1. B3PAsSb (space group Imm2): PET-MAD-S 1.6 (machine-learned potential) bulk modulus B 134 GPa
2. SrCd2As2O8 (space group R-3): GGA-PBEsol polycrystalline shear modulus in the Voigt-Reuss-Hill approximation 22.99 GPa, E_Hill 63.57 GPa, elastic constant C11 151.2 GPa, elastic constant C12 95.30 GPa, elastic constant C13 65.62 GPa, elastic constant C33 95.84 GPa
3. Rb2FeIr3As4 (space group C222): r²SCAN average bond length from Fe to its 4 closest atoms 2.330 Å
4. LiFeF4 (space group Cmmm): HSE V/N 11.1 Å3/atom
5. RuSn (space group Pm-3m): PET-OMat-S (machine-learned potential) (remark: without LO-TO splitting) ω_max(Γ) 156 1/cm
6. ScGaZnO4 (space group R3m), biaxially strained by +0.75% in the (0001) plane: HSE theoretical Eg 4.23 eV
7. CsNaPdH2 (space group I4mm), (001) in-plane biaxial strain of +1.5%, no out-of-plane cell relaxation: GGA-PBEsol (remark: without LO-TO splitting) ω_max(Γ) 1762 1/cm
8. CsLiTeCl6 (space group P312), at 6 gigapascals: revPBE0 theoretical lowest direct bandgap 3.813 eV
9. CaMg3La2 (space group P4/mmm): sX-LDA average DOS within approximately ±0.2 eV of the Fermi level 0.834 states/eV per atom
10. Pb2P2Te5 (space group P-3m1): rVV10 elastic constant C44 38.50 GPa, VRH Poisson's ratio 0.249
11. La3GeTe2 (space group P-3m1): rMS-RPBEl V/N 33.2 Å3/atom
12. IrPt4 (space group I4/m), +2% uniaxial strain along [110], other dimensions held: r²SCAN average distance from each atom to its closest neighbor 2.761 Å, d_min(Pt–first shell) 2.759 Å, longest Pt–X distance (X = first-shell neighbor) 2.855 Å
13. BaCu2Sn (space group R-3m), in the BaAu2Sn lattice: GGA-PBEsol bulk resistivity at room temperature 47.3 uOhm cm
14. YAlF6 (space group Fm-3m), biaxially strained by -1.5% in the (001) plane: BLYP (remark: without LO-TO splitting) ω_max(Γ) 653 1/cm
15. CsKPbF6 (space group P3m1), biaxially strained by -3% in the (0001) plane: r²SCAN strain energy 5.079 meV per atom, average of the two in-plane principal stresses (tension taken as positive) -1.540 GPa
16. BaLa3 (space group P4/mmm): HSE (remark: doubtful: it includes the strain energy of another functional's geometry) formation energy per atom 0.10 eV atom⁻¹
17. Zn2InGa3O8 (space group R-3m): GGA-PBEsol conduction-band effective mass 0.22 m_0
18. CaFe2As2 (space group P-3m1): SCAN (remark: not the ground state) average DOS within approximately ±0.2 eV of the Fermi level 0.536 states/eV per atom, spin polarization around the Fermi energy -14.72 %, largest on-site spin moment 2.949 Bohr magnetons; vs observed: CaFe2As2 (orthorhombic): ordered moment = 0.8 μB (for Fe, antiferromagnetic low-temperature phase)
19. Sr2Sc (space group I4/mmm): GGA-PBEsol theoretical density 3.099 g cm⁻³, average distance from each atom to its closest neighbor 3.570 Å, cell length a 4.069 Å, unit-cell parameter c 14.26 Å, average nearest-neighbor distance at the 12-coordinate Sc site 3.737 Å
20. HfZr2SiO8 (space group P-42m): r²SCAN V/N 10.5 Å3/atom
21. Ga3AlAs4 (space group P3m1): PET-OMAD-S (machine-learned potential) formation energy per atom -0.34 eV atom⁻¹
22. BaLaCu4 (space group P6/mmm): GGA-PBEsol lowest zone-centre optic mode frequency (negative when imaginary) 54.99 1/cm, 300 K lattice-scattering resistivity in the basal plane 23.47 uOhm cm, c-axis electron-phonon resistivity at room temperature 71.92 uOhm cm, electron-phonon coupling parameter 0.406, electron mean free path λ (300 K) 5.648 nm
23. Hf2TiN2 (space group R-3m): GGA-PBEsol (remark: without LO-TO splitting) ω_max(Γ) 514 1/cm
24. BaMgB2O5 (space group C2): r²SCAN static dielectric constant κ 7.6
25. Si3Sn (space group I4/mmm): HSE average DOS within approximately ±0.2 eV of the Fermi level 0.434 states/eV per atom, average Fermi velocity 14.67 10⁵ m/s
26. ScTiIn (space group Cmcm): PET-OMat-S (machine-learned potential) highest zone-center phonon frequency of the computed cell 234.1 1/cm
27. CaSbO2Cl (space group P2_1/m), biaxially strained by -2% in the (001) plane: HSE theoretical Eg 4.36 eV
28. MgPb2S2Se (space group Immm): GGA-PBEsol conduction-band effective mass 0.22 m_0
29. Na2Rh (space group Fm-3m), at 4 GPa: r²SCAN lowest zone-centre optic mode frequency (negative when imaginary) 183.8 1/cm
30. Cu2ZnPbTe4 (space group I-42m): r2SCAN+SOC average DOS within approximately ±0.2 eV of the Fermi level 0.239 states/eV per atom
31. PbCd5Te6 (space group R3): DFT-LDA lowest zone-centre optic mode frequency (negative when imaginary) 23.19 1/cm
32. MgHg2Zn2Se5 (space group I-4m2): r²SCAN V/N 26.0 Å3/atom